Simulation summary

At the SCAN level, an atomically thin sheet of AgGaP<sub>2</sub>Se<sub>6</sub> (space group #163) (2-layer stack) shows an EA of 4.5 eV.

According to LDA, the (010) face of ordered Sn<sub>0.5</sub>Ge<sub>0.5</sub>Se<sub>0.5</sub>Te<sub>0.5</sub> (space group #160) (6.3 Å thick film) has an EA of 4.4 eV.

At the r²SCAN level, the (11-20) face of ordered Hg<sub>0.4</sub>Zn<sub>0.6</sub>Se<sub>0.4</sub>Te<sub>0.6</sub> (space group #160) (8.6 Å thick film) shows an EA of 4.2 eV.

According to HISS, the (010) face of AgSnInSe<sub>3</sub> (space group #63) (13.4 Å thick film) has an EA of 3.7 eV.